{"formula": "OH-terminated α-cristobalite SiO2(101) with 4.9 single Si-OH groups per nm²", "case": "band of the B-O stretch of O bonded to B and Si (mixed with the symmetric B-O stretch of OH bonded to B; one mode per cell) at the reacting site before the step B-O-H* + HfCl4 → B-O-HfCl3* + HCl (earlier: BCl3 binds at O-H and loses Cl as HCl, then H2O replaces the grafted group's Cl with OH, releasing HCl (twice)), 1.6 nm² cell", "xc": "r2SCAN+rVV10", "mean length of the bonds involved in the stretch [angstrom]": 1.356, "longitudinal Cartesian force constant between the bonded atoms [eV/Å²]": 29.8, "fraction of the band's vibrational character from the assigned motion [%]": 67}